Computed values

We ran r²SCAN+rVV10 on La$_2$SnS (lanthanum tin sulfide) (space group R-3m) and found that its magnetization M is 0.00 μB/atom. We ran r2SCAN meta-GGA on Zn2Sc2O5 (space group Pnma) and found that its crystal density is 4.59 g/cm^3, its E$_{hull}$ (compound itself excluded from the hull) is 63 meV per atom and its energy of cohesion is 5.61 eV/atom. We ran r2SCAN meta-GGA on MnFeGa2 (space group I4/mmm) and found that its largest atomic magnetic moment is 3.43 Bohr magnetons, its magnetization is 0.00 T, its Fermi-level spin polarization magnitude is 0.00 % and its FM stabilisation energy against the most favourable competing order is -38 meV per magnetic atom. When Y$_2$O$_2$(CN$_2$) (space group Immm) is calculated with r2SCAN meta-GGA, the shear elastic modulus is 23 GPa and the elastic modulus is 63 GPa. We ran r²SCAN+rVV10 on Fe$_3$As$_4$ (iron arsenide) (space group C2/m) and found that its crystal density is 7.58 g/cm^3, its energy of cohesion is 3.95 eV/atom and its total DOS at the Fermi energy is 0.367 per eV per atom. We ran r²SCAN+rVV10 on NiCoSnS$_4$ (nickel cobalt tin sulfide) (space group P2$_1$) and found that its largest atomic magnetic moment is 2.17 Bohr magnetons, its magnetization is 0.09 T and its Fermi-level spin polarization magnitude is 100 %. When La$_3$Mn$_2$N$_5$ (lanthanum manganese nitride) (space group Immm) is calculated with r2SCAN meta-GGA, the bulk modulus B$_0$ is 149 GPa. When MoAu3P2 (space group Pm) is calculated with r²SCAN+rVV10, the formation enthalpy is -0.24 eV/atom.